SiCl4 adsorbed on GaN(10-10), with one F on each top Ga and one H on each top N (coverage 1.01 per nm², intact) was studied in r²SCAN+rVV10 (remark: at best metastable, as a reacted form is lower in r2SCAN+rVV10), where its d_min(Cl_ads···H_surf), nonbonded equals 2.74 Å and its largest Δr(Si–Cl) upon adsorption equals -0.012 Å. GeCl4 adsorbed on α-cristobalite SiO2(101) with 2.4 OSiMe3 and 2.4 OH per nm² (coverage 0.61 per nm², intact) was studied in r²SCAN+rVV10 (remark: distant slab atoms move, so it may depend on the cell's size; one of several forms of this termination), where its d_min(Cl_ads···H_surf), nonbonded equals 2.90 Å and its largest Δr(Ge–Cl) upon adsorption equals 0.008 Å.